Ba2V3O9 (P21)
functional: r²SCAN+U
maximum phonon frequency: 969 cm-1
highest LO phonon frequency at Γ: 963 cm-1
phonon band center: 367 cm-1
Debye temperature from the mean lattice vibrational frequency: 704 K
maximum phonon gap: 180 cm-1
energy of zero-point lattice vibrations: 68.2 meV/atom

rhombohedral AgTaO3 (No. 148)
functional: r²SCAN
maximum phonon frequency: 785 cm-1
highest LO phonon frequency at Γ: 784 cm-1
phonon band center: 316 cm-1
Debye temperature from the mean lattice vibrational frequency: 606 K
maximum phonon gap: 30 cm-1
energy of zero-point lattice vibrations: 58.7 meV/atom

monoclinic Y2CoGeO6 (No. 14)
functional: r²SCAN+U
maximum phonon frequency: 682 cm-1
phonon band center: 349 cm-1
Debye temperature from the mean lattice vibrational frequency: 670 K
maximum phonon gap: 19 cm-1
energy of zero-point lattice vibrations: 64.9 meV/atom
specific heat capacity at constant volume c_V (T = 298 K): 0.477 J/(g K)

ScWO4 (Cmmm)
functional: r²SCAN+U
maximum phonon frequency: 857 cm-1
phonon band center: 376 cm-1
Debye temperature from the mean lattice vibrational frequency: 720 K
maximum phonon gap: 0 cm-1
energy of zero-point lattice vibrations: 69.8 meV/atom
specific heat capacity at constant volume c_V (T = 298 K): 0.383 J/(g K)

hexagonal MgNi3B2 (No. 181)
functional: r²SCAN
remark: may be too low, without LO-TO splitting
maximum phonon frequency: 722 cm-1

orthorhombic Rb2AgSb (No. 63)
functional: r²SCAN+rVV10
maximum phonon frequency: 198 cm-1
highest LO phonon frequency at Γ: 198 cm-1
phonon band center: 77 cm-1
Debye temperature from the mean lattice vibrational frequency: 147 K
maximum phonon gap: 32 cm-1
energy of zero-point lattice vibrations: 14.3 meV/atom

cubic K2SiF6
functional: r²SCAN
maximum phonon frequency: 807 cm-1
highest LO phonon frequency at Γ: 807 cm-1
phonon band center: 317 cm-1
Debye temperature from the mean lattice vibrational frequency: 608 K
maximum phonon gap: 132 cm-1
energy of zero-point lattice vibrations: 58.9 meV/atom

cubic MgCr2Se4 (No. 227)
functional: r²SCAN
maximum phonon frequency: 315 cm-1
highest LO phonon frequency at Γ: 304 cm-1
phonon band center: 188 cm-1
Debye temperature from the mean lattice vibrational frequency: 361 K
maximum phonon gap: 14 cm-1
energy of zero-point lattice vibrations: 35.0 meV/atom

orthorhombic Na2PdS2 (No. 36)
functional: r²SCAN
maximum phonon frequency: 348 cm-1
highest LO phonon frequency at Γ: 348 cm-1
phonon band center: 184 cm-1
Debye temperature from the mean lattice vibrational frequency: 353 K
maximum phonon gap: 0 cm-1
energy of zero-point lattice vibrations: 34.2 meV/atom

Sr2Sc2(B2O5)(BO3)2 (P-1)
functional: r²SCAN
maximum phonon frequency: 1489 cm-1
highest LO phonon frequency at Γ: 1489 cm-1
phonon band center: 510 cm-1
Debye temperature from the mean lattice vibrational frequency: 979 K
maximum phonon gap: 182 cm-1
energy of zero-point lattice vibrations: 94.9 meV/atom

HgFe(SCN)4 (I-4)
functional: r²SCAN
maximum phonon frequency: 2178 cm-1
highest LO phonon frequency at Γ: 2173 cm-1
phonon band center: 458 cm-1
Debye temperature from the mean lattice vibrational frequency: 879 K
maximum phonon gap: 1296 cm-1
energy of zero-point lattice vibrations: 85.2 meV/atom

hexagonal NiCN2 (No. 194)
functional: r²SCAN
maximum phonon frequency: 2174 cm-1
highest LO phonon frequency at Γ: 2174 cm-1
phonon band center: 568 cm-1
Debye temperature from the mean lattice vibrational frequency: 1089 K
maximum phonon gap: 688 cm-1
energy of zero-point lattice vibrations: 105.6 meV/atom